Calculated properties

tetragonal WRu3CoSi5 (P4mm, No. 99) (biaxial ε∥ = -1.2%, (001) plane) was studied in r2SCAN meta-GGA, where its strain normal to the (001) plane equals 1.017 %.
Within MACE-MPA-0 (machine-learned potential), orthorhombic Y3Ni4Sn4 (Immm, No. 71) is found to have a lowest optical phonon at the zone centre (negative if imaginary) of 30.37 cm⁻¹.
triclinic C16H12O2S9 (P-1, No. 2) was studied in rVV10, where its formation energy equals -0.08 eV/atom.
orthorhombic MnFe3CoNi3 (Imm2, No. 44) (same cell size and shape as MnFe3PtNi3) was studied in DFT (PBEsol), where its mean distance to the nearest neighbour equals 2.517 Å and its mean distance from the Co site to its 12 nearest neighbours equals 2.532 Å.
Within HSE06+D3(BJ), C10H2CuF12O4 (P-1) is found to have a net magnetic moment of 0.03 μB/atom.
Within SOGGA, Sr3Li2Zn2Sb4 (P-3m1) is found to have a formation energy of -0.69 eV/atom.
Fe7Ni2 (P-31m) was studied in HISS, where its density of states within about 0.2 eV of the Fermi level equals 0.345 states/eV per atom, its spin polarisation near the Fermi level equals -37.39 % and its largest spin moment on one atom equals 3.266 μB.
rhombohedral boron nitride (3 GPa) was studied in r2SCAN+rVV10 (remark: doubtful), where its hole mass (harmonic mean over directions) equals 0.906 m_e.
Within AM05, tetragonal magnesium hexafluorozirconate (P4/mmm, No. 123) (P4/mmm ordering, 33% unlike pairs) is found to have a calculated band gap of 0.00 eV.
Within MACE-MPA-0 (machine-learned potential), trigonal NbMoCo (P3m1, No. 156) is found to have a volume of 15.3 Å³/atom.
Cs2AgCoCl6 (P-3m1) was studied in DFT-LDA (remark: without LO-TO splitting), where its highest zone-center phonon frequency equals 333 cm-1.
Within r2SCAN+rVV10, MoPtSe2Te2 (Cm) is found to have a density of 8.245 g/cm³, a mean distance to the nearest neighbour of 2.552 Å, a lattice constant a of 13.93 Å, a lattice constant b of 3.619 Å, a lattice constant c of 6.300 Å and a β of the conventional cell of 116.7 °.
C2H2Cl4 (P21/c) (at 1.5 GPa) was studied in r2SCAN+D3(BJ) (remark: without LO-TO splitting), where its highest zone-center phonon frequency equals 3119 cm-1.
Within DFT (PBEsol), Rb2Cd2SbBi (P4mm) (on the lattice of Rb2Cd2AsBi) is found to have a bulk modulus of 31 GPa.
ScIn2AlN4 (I4/mmm) was studied in HSE06 hybrid DFT, where its calculated smallest direct gap equals 2.707 eV.
Within GLLB-SC, rhombohedral KTlI2 (R-3m, No. 166) (2 GPa) is found to have a mean electron effective mass of 0.44 m_e.
rhombohedral ordered In0.5Ga0.25Al0.25P (R3m, No. 160) (biaxial ε∥ = -0.8%, (0001) plane) was studied in r2SCAN meta-GGA, where its hole mass (harmonic mean over directions) equals 0.262 m_e, its energy relative to the unstrained cell equals 1.659 meV/atom and its mean in-plane stress, positive in tension equals -1.384 GPa.
rhombohedral YZr2Au4Zn (R-3m, No. 166) was studied in DFT (PBEsol), where its formation energy equals -0.54 eV/atom.
Within rMS-RPBEl, monoclinic Hf3SnO2 (C2/m, No. 12) (remark: doubtful: it includes the strain energy of another functional's geometry) is found to have a formation energy of -1.42 eV/atom.
Within PET-MAD-S 1.6 (machine-learned potential), orthorhombic ordered In0.5Al0.5Sb0.25As0.75 (Cmmm, No. 65) is found to have a lowest optical phonon at the zone centre (negative if imaginary) of -89.44 cm⁻¹.
cubic LiHfIrGe (F-43m, No. 216) was studied in HSE06 hybrid DFT, where its calculated smallest direct gap equals 2.430 eV, its hole mass (harmonic mean over directions) equals 0.579 m_e, its shear modulus (Hill average) equals 84.79 GPa, its Young's modulus (Hill average) equals 218.0 GPa, its elastic constant C11 equals 237.7 GPa and its elastic constant C12 equals 134.9 GPa.
Within PBEsol+DMFT, tetragonal HfFe4Al8 (I4/mmm, No. 139) (5 GPa) is found to have a largest lasting moment of a d shell in the paramagnet of 0.846 μB, a largest instantaneous moment of a d shell of 1.841 μB and a mass enhancement of the quasiparticles of 2.329.
Within HSE12s, monoclinic Sr2ZnGeN (P2_1/m, No. 11) is found to have a volume of 23.5 Å³/atom.
Within HSE06+D3(BJ), trigonal Hf2Sn3S4Se6 (P3m1, No. 156) ((0001) biaxial strain, ε∥ = +1.5%, ε⊥ = 0) is found to have a calculated band gap of 1.28 eV.